an extra W atom in hydrogenated amorphous silicon carbonitride (SiCN:H) with 39% H, mean over cells' lowest sites | HSE06 on r2SCAN geometries (remark: not checked against measurements; the glass is a bond-switching model) | double donor level (2+/+) above Ev: 1.09 eV | donor level (+/0) above Ev: 1.54 eV
corundum (Al2O3), Mg_Al–Zr_Al pair, in its lowest form at each charge | HSEsol (remark: not checked against measurements) | acceptor level (0/−) above Ev: 6.65 eV | pressure coefficient of the (0/-1) transition level relative to the valence band maximum: 14 meV/GPa | pressure derivative of the (0/-1) level depth below the conduction-band minimum: 35 meV/GPa
MgZn7Se8 (F-43m), interstitial B, an ordered alloy | DD-RSH-CAM (remark: a lower state may be missing; the guest may have taken a host atom's site; this method missed its lab check) | transition level (3+/+) above Ev: 1.53 eV | transition level (3+/+) below Ec: 1.67 eV
ZrO2 (Pca21), Zn on Zr's site | r2SCAN with HSE06 band edges (remark: the host's gap may be too narrow; the carriers probably lie mostly on the host's atoms) | transition level (2+/0) above Ev: 0.94 eV | transition level (2+/0) below Ec: 4.55 eV | transition level (0/2−) above Ev: 1.29 eV | transition level (0/2−) below Ec: 4.21 eV
HfZrO4 (No. 65), Au_i defect | HSE06 (remark: a lower state may be missing; spin-orbit coupling matters here, and is left out; the carriers may be the host's own; less sure for a partly filled d or f shell; an unsure finite-size correction; the host's gap may be too narrow; this method missed its lab check) | transition level (5+/3+) above Ev: 0.70 eV | transition level (5+/3+) below Ec: 4.65 eV
zinc-blende GaAs (F-43m), W on Ga's site, in its lowest form at each charge | DD-r2SCAN (remark: the spin is unsure) | donor level (+/0) above Ev: 0.96 eV | pressure coefficient of the (+1/0) transition level relative to the valence band maximum: -13 meV/GPa | pressure derivative of the (+1/0) level depth below the conduction-band minimum: 127 meV/GPa
MgZnO2 (Pmc21), Ni on Zn's site, an ordered alloy | r2SCAN with HSE06 band edges (remark: less sure for a partly filled d or f shell; the host's gap may be too narrow; this method missed its lab check) | donor level (+/0) above Ev: 1.79 eV | donor level (+/0) below Ec: 2.08 eV
C on B's site beside P on N's site in free-standing monolayer h-BN | HSE06 (remark: a charge is only barely stable; such values missed their lab check) | acceptor level (0/−) above Ev: 5.56 eV | (0/-1) transition level referenced to vacuum: -1.01 eV
cubic La2O3 (No. 206), Au_i defect | HSE06 (remark: a lower state may be missing; spin-orbit coupling matters here, and is left out; the carriers may be the host's own; less sure for a partly filled d or f shell; r2SCAN misplaces the host's 4f levels; the host's gap may be too narrow; this method missed its lab check) | transition level (3+/+) above Ev: 1.20 eV | transition level (3+/+) below Ec: 3.74 eV
interstitial Ni in fluorinated silica glass (SiOF) containing 7% F, mean over cells' lowest sites | r2SCAN (remark: not checked against measurements; the glass is a bond-switching model) | double donor level (2+/+) above Ev: 1.50 eV | donor level (+/0) above Ev: 4.17 eV | acceptor level (0/−) above Ev: 4.61 eV
cubic GaP, Zr_Ga defect, in its lowest form at each charge | r2SCAN (remark: not checked against measurements) | acceptor level (0/−) above Ev: 1.61 eV | pressure coefficient of the (0/-1) transition level relative to the valence band maximum: -5 meV/GPa | pressure derivative of the (0/-1) level depth below the conduction-band minimum: -14 meV/GPa
rock-salt PbSe (Fm-3m), Er on Pb's site | HSE06 + a hydrogenic model with r2SCAN's band mass (remark: spin-orbit coupling matters here, and is left out; this method missed its lab check; 4f levels left out) | donor level (+/0) above Ev: 0.72 eV | donor level (+/0) below Ec: 0.00 eV